Calculated properties

gas-phase dissociative ionization e⁻ + Hf(OMe)4(AsH3) → Hf(OMe)4⁺ + AsH3 + 2 e⁻ | r2SCAN-D4//ωB97X-D3(BJ) (remark: not checked against measurements) | thermochemical onset at 0 K 8.82 eV
gas-phase dissociative ionization e⁻ + Nb(NtBu)Br3 → Nb(NtBu)Br2⁺ + Br + 2 e⁻ | r2SCAN-D4//ωB97X-D3(BJ) (remark: not checked against measurements) | thermochemical onset at 0 K 11.42 eV
electron-impact ion-pair formation from gas-phase Rh(SiH3) giving Rh⁺ + SiH3⁻ | PBE0-D3(BJ)//ωB97X-D3(BJ) (remark: not checked against measurements; an atom's spin-orbit lowering may be too small) | thermochemical onset at 0 K 9.00 eV
gas-phase electron-impact dissociative ionization CrO2H2 + e⁻ → Cr(O)H2⁺ (rearranged) + O + 2e⁻ | PBE0-D3(BJ)//ωB97X-D3(BJ) (remark: not checked against measurements; the double hybrid and the other functionals disagree) | thermochemical onset at 0 K 12.47 eV
the gas-phase dissociative ionization e⁻ + n-C3F7I → CF3CF2CFI + F⁺ + 2 e⁻, parent molecule: heptafluoro-1-iodopropane | ωB97M-V//ωB97X-D3(BJ) | thermochemical onset at 0 K 22.27 eV
gas-phase dissociative ionization e⁻ + pyridine → C5H4N⁺ (SMILES [c]1ccncc1) + H + 2 e⁻ | CCSD(T)//ωB97X-D3(BJ) | thermochemical onset at 0 K 13.23 eV
gas-phase dissociative ionization e⁻ + InMe(SiH3) → InMe + SiH3⁺ + 2 e⁻ | CCSD(T)//ωB97X-D3(BJ) (remark: not checked against measurements) | thermochemical onset at 0 K 9.11 eV
the gas-phase dissociative ionization e⁻ + InBr2 → InBr + Br⁺ + 2 e⁻ | PBE0-D3(BJ)//ωB97X-D3(BJ) (remark: not checked against measurements) | thermochemical onset at 0 K 13.29 eV
gas-phase dissociative electron attachment e⁻ + BH2(NEtMe) → BH(NEtMe) + H⁻ | PBE0-D3(BJ)//ωB97X-D3(BJ) (remark: not checked against measurements) | thermochemical onset at 0 K 3.75 eV
the gas-phase dissociative ionization e⁻ + Pt(CO)2(PH3) → Pt(CO)2⁺ + PH3 + 2 e⁻ | PBE0-D3(BJ)//ωB97X-D3(BJ) (remark: not checked against measurements) | thermochemical onset at 0 K 10.01 eV
the gas-phase dissociative electron attachment e⁻ + CuCp(SMe2) → Cu(SMe2) + Cp⁻ | ωB97M-V//ωB97X-D3(BJ) (remark: not checked against measurements) | thermochemical onset at 0 K 1.64 eV
the gas-phase dissociative electron attachment e⁻ + SiCl → Si⁻ + Cl | ωB97M-V//ωB97X-D3(BJ) (remark: not checked against measurements) | thermochemical onset at 0 K 3.19 eV